Formula  Case  Theory  Remark  Result
F-Si(100) surface (2×1, 1 F on each dimer atom)  etch step (*O)(*Si)(*SiF)SiF + HF(g) → (*O)(*Si)SiF2 + *SiHF (HF breaking the Si-Si dimer bond; O inserted in one of its back bonds), lateral cell size: 1.18 nm²  RPBE//r²SCAN+rVV10  not checked against measurements  adsorption energy ΔE_ads of the unreacted species (more negative = more strongly bound) -0.02 eV
Ge(110) with one F on each top Ge atom  etch step (*Ge)GeF3 + Br(g) → *Ge• + GeBrF3(g) (Br• breaking the last Ge-Ge back bond; once the site has reacted with 2 F2), in-plane supercell area: 1.36 nm2  rev-vdW-DF2//r²SCAN+rVV10  not checked against measurements; without the halogen atom's spin-orbit coupling  adsorption energy E_ads prior to reaction, with negative values for exothermic adsorption -0.16 eV
α-cristobalite SiO2(101) at a hydroxyl coverage of 4.9 nm⁻² (one OH per silanol Si)  reaction O-B(OiPr)2* + H2O → O-B(OH)(OiPr)* + iPrOH (co-reactant's ligand exchange; following O-H* + B(OiPr)3 → O-B(OiPr)2* + iPrOH; the grafted B is bonded to one O of the surface), computational cell spanning 1.63 nm^2  rev-vdW-DF2//r²SCAN+rVV10  not checked against measurements  binding energy of the reactant to the surface (negative if bound) -0.60 eV; energy of reaction ΔE_r (reactants and products both separated) 0.56 eV; reaction energy from separated reactants to separated products at the most favorable site found 0.17 eV; E(adsorbed products before desorption) − E(separated reactants) -0.34 eV; E_des of the gas-phase product 0.90 eV
OH-terminated amorphous HfO2 (6.7 OH nm⁻²)  reaction O-H* + Si2Cl6 → O-Si(SiCl3)Cl2* + HCl (first ligand exchange; SiCl3 = trichlorosilyl), computational cell spanning 1.19 nm^2  RPBE//r²SCAN+rVV10  not checked against measurements; one patch of a glass that a learned potential made  binding energy of the reactant to the surface (negative if bound) 0.25 eV; reaction energy from separated reactants to separated products at the most favorable site found 0.08 eV
β-Si3N4(0001) bearing 6.0 NH2 groups and 6.0 NH groups per nm²  reaction N-H* + Fe(iPr-amd)2 → N-Fe(iPr-amd)* + HiPr-amd (first ligand exchange; iPr-amd = N,N'-diisopropylacetamidinato), 1.50 nm² simulation cell  RPBE//r²SCAN+rVV10  not checked against measurements  E_ads of the unreacted molecule (negative = bound) 0.56 eV; E_rxn (separated products vs. separated reactants) 0.99 eV; reaction energy at the most stable site found, from separated reactants to separated products 1.21 eV; energy of reaction from isolated reactants to adsorbed products, before any product desorbs 2.30 eV; desorption energy of the gas-phase product -1.31 eV